crystal	symmetry	case	method	remark	specific surface energy [J/m2]
Ca<sub>2</sub>MnRuO<sub>6</sub>	P2<sub>1</sub>/c	(11-2)-oriented surface	DFT (r2SCAN)	-	1.31
Ti<sub>4</sub>CuO<sub>2</sub>	Cmcm	(131)-oriented surface	DFT (r2SCAN)	-	1.86
Li5BeMn2N3S	Pc	(001) surface	DFT (r2SCAN)	may be polar	0.90
Y2BO3N	P3m1	(10-10) surface	DFT (r2SCAN)	-	1.18